DFT results

formula; symmetry; case; method; result
LaH2Cl; R-3m; -; HISS; mean electron effective mass 1.84 electron masses
K-Mg-Zn-Bi compound KMg₂Zn₂Bi₃; No. 166; -; PET-OMat-S (machine-learned potential); "elastic constant C44 8.37 GPa; highest zone-centre vibration of the computed cell 271.8 cm⁻¹; Poisson's ratio (Hill average) 0.272; longitudinal speed of sound in a polycrystal 2.658 km/s; transverse speed of sound in a polycrystal 1.486 km/s; elastic Debye temperature 156.1 K"
strontium calcium antimonide SrCa₈Sb₆; No. 148; Se atom occupying a Sb lattice site, 1 in 12; AM05; "calculated widest gap near the Fermi level 0.800 eV; calculated gap between filled and empty levels 0.000 eV"
Ta-Mo compound Ta₃Mo; No. 11; (001) surface plane, 11.0 Å film; HSE06; calculated band gap 0.00 eV